| formula | space group | case | lab value | method | remark | result |
|---|---|---|---|---|---|---|
| Li4MnW3O12 | P1 | - | - | r²SCAN+U | - | V/N 10.4 A^3/atom |
| AsBaBiZn | I4/mmm | (114) slab | - | DFT (r2SCAN) | - | specific surface energy 0.53 J m⁻² |
| GdKTe₃Zn | Cmcm | - | - | DFT (r2SCAN) | - | formation energy -1.27 eV atom⁻¹ |
| NiRhP | P4/nmm | (110) surface, no spin | - | DFT (r2SCAN) | - | E_vac − EF 4.79 eV |
| Al₂SeSi | I4̄2d | - | - | hybrid DFT (HSE06) | - | theoretical direct band gap 1.96 eV; theoretical Eg^SOC 1.77 eV |
| As₃Ba | C2/m | - | - | DFT (r2SCAN) | - | formation energy -0.78 eV atom⁻¹ |
| BiSb₃Te₃ | R3̄m | - | - | r²SCAN+rVV10 | - | particle elongation (Gibbs–Wulff construction) 1; particle flatness (Wulff model) 2.76; percentage of total facet area from the dominant form in the equilibrium morphology 56 %; mean specific surface energy of the Wulff polyhedron 0.30 J m⁻²; E_form (5 nm NP) -0.041 eV atom⁻¹; Wadell sphericity of the Wulff polyhedron 0.76 |
| In₂S₄Te | P4₂/mcm | - | - | DFT (r2SCAN) | - | bulk modulus B0 37 GPa |
| Ta3Nb2B6 | Cmmm | (131) surface | - | RPBE | - | adsorption energy of atomic hydrogen at the GGA-RPBE level -0.475 eV |
| YNi2As2 | P4/nmm | (112) surface | - | RPBE | - | adsorption energy of atomic hydrogen at the GGA-RPBE level -0.53 eV; adsorption energy of atomic chlorine at the GGA-RPBE level -1.54 eV; ΔE_H* − ΔE_Cl* (RPBE) 1.02 eV |
| CuF₆Li₃ | R3̄ | - | - | r²SCAN+U+rVV10 | the magnetic order is undecided | net magnetization 0.00 μ_B/atom |
| La2Ni15In11 | Cm | - | - | DFT (r2SCAN) | - | V/N 16.3 A^3/atom |
| Ni10SnGeO8(BO3)4 | P21/m | - | - | r²SCAN+U | - | V/N 9.5 A^3/atom |
| Cu₂Nb₈O₂₁ | C2/m | (010) slab | - | DFT (r2SCAN) | - | E_vac − E_VBM 5.81 eV |
| CrSi2-type niobium digermanide | - | - | formation enthalpy = -87.1 kJ/mol (hexagonal, 298 K, derived from disproportionation temperature and thermodynamic data) | DFT (r2SCAN) | - | formation energy -0.33 eV atom⁻¹ |
| HfN₃Zr₂ | P3̄m1 | Cr at infinite dilution | - | DFT (PBEsol) | - | Hf-site substitutional solution enthalpy of Cr 0.47 eV; Hf-site substitutional solution enthalpy of Cr at solute saturation 0.89 eV; Cr_Hf defect relaxation volume ΔV_rel -4.7 Å3 |